Computed values

| crystal | space group | system | functional | remark | result |
|---|---|---|---|---|---|
| CaLu3Se4 | Cmmm | same cell size and shape as CaLa3Se4 | r²SCAN | - | bulk elastic modulus 24 GPa |
| Mn4Pt2CuAg | C222 | - | r²SCAN | - | atomic volume 14.6 A^3/atom |
| Ti2SSeTe2 | R3m | - | r2SCAN+D3(BJ) | - | atomic volume 23.9 A^3/atom |
| Ca2N2Cl | C2/c | - | PET-MAD-S 1.6 (machine-learned potential) | - | wavenumber of the lowest-lying optical phonon at the Brillouin zone centre (negative if imaginary) 102.7 cm^-1 |
| Cu4InSn2Sb | Pmm2 | - | PET-OMat-S (machine-learned potential) | - | wavenumber of the lowest-lying optical phonon at the Brillouin zone centre (negative if imaginary) 47.84 cm^-1 |
| Mn5Au | P-62m | - | r²SCAN | doubtful | average DOS within approximately ±0.2 eV of the Fermi level 0.631 states/eV per atom; spin polarization near EF -2.32 %; GH 43.22 GPa; Hill Young's modulus EH 110.2 GPa; elastic stiffness constant C11 139.9 GPa; elastic stiffness constant C12 79.15 GPa |
| Pt5Pd2Zn | I4/mmm | +2.4% biaxial strain in the (100) plane | PBEsol | - | average DOS within approximately ±0.2 eV of the Fermi level 1.007 states/eV per atom; E_strained − E_unstrained 10.70 meV/atom; average of the two in-plane principal stresses (tension taken as positive) 4.567 GPa |
| Ti2Ta3Si4 | P21/c | - | HSE06 | - | theoretical band gap 0.00 eV |
| Y2Fe2In | Cmmm | - | optPBE-vdW | - | atomic volume 21.0 A^3/atom |
| TiVAs | P-62m | - | MACE-MPA-0 (machine-learned potential) | without LO-TO splitting | top zone-centre optical mode 323 cm^-1 |
| Li2SrGeS3Se | Cm | - | r²SCAN | - | theoretical band gap 2.30 eV |
| TiCu6Al | Pmm2 | - | PET-OMat-S (machine-learned potential) | - | atomic volume 12.6 A^3/atom |